Crystal & Space group & Functional & Result \\
\hline
SnKRbCl4 & I4mm, No. 107 & r2SCAN+SOC & spin splitting ΔEVB 0.00 meV; valence-band spin-splitting strength αv 0.20 eV Å; CB spin splitting 10 meV; linear spin-splitting coefficient of the conduction band 0.48 eV Å \\
double perovskite AgCs2AsBr6 & - & r2SCAN+SOC & spin splitting ΔEVB 0.00 meV; valence-band spin-splitting strength αv 0.00 eV Å; CB spin splitting 0.00 meV; linear spin-splitting coefficient of the conduction band 0.00 eV Å \\
BiAgRb2F6 & P21/c, No. 14 & r2SCAN+SOC & spin splitting ΔEVB 0.00 meV; valence-band spin-splitting strength αv 0.00 eV Å; CB spin splitting 0.00 meV; linear spin-splitting coefficient of the conduction band 0.00 eV Å \\
WLiFrO4 & I-4, No. 82 & r2SCAN+SOC & spin splitting ΔEVB 1 meV; CB spin splitting 0.00 meV \\
Cs4PoS & P4/mmm & r2SCAN+SOC & spin splitting ΔEVB 0.00 meV; valence-band spin-splitting strength αv 0.00 eV Å; CB spin splitting 0.00 meV; linear spin-splitting coefficient of the conduction band 0.00 eV Å \\
cesium dimolybdate & C2/m, No. 12 & r2SCAN+SOC & spin splitting ΔEVB 0.00 meV; valence-band spin-splitting strength αv 0.00 eV Å; CB spin splitting 0.00 meV; linear spin-splitting coefficient of the conduction band 0.00 eV Å \\
AgLiO & I4/mmm, No. 139 & r2SCAN+SOC & spin splitting ΔEVB 0.00 meV; valence-band spin-splitting strength αv 0.00 eV Å; CB spin splitting 0.00 meV; linear spin-splitting coefficient of the conduction band 0.00 eV Å \\
tuite (tricalcium phosphate) & - & r2SCAN+SOC & spin splitting ΔEVB 0.00 meV; valence-band spin-splitting strength αv 0.00 eV Å; CB spin splitting 0.00 meV; linear spin-splitting coefficient of the conduction band 0.00 eV Å \\